Simulation summary

short-circuited capacitor of orthorhombic Pca2_1 Hf<sub>0.5</sub>Zr<sub>0.5</sub>O<sub>2</sub>(001) with HfN(001) electrodes, 8 cation planes thick, ordered alloy, rock-salt HfN strained to fit the film, abrupt single-domain model, polarization counted from cubic fluorite, at the interface that the polarization points toward / r²SCAN+rVV10 (remark: not checked against measurements; the film became distorted at an interface) / area-normalized count of contacts between Hf in the film and Hf in the electrode 15.1 per nm² / shortest Hf(film)–Hf(electrode) distance 3.21 Å / Hf–Hf distance averaged over contacts spanning the film–electrode interface 3.51 Å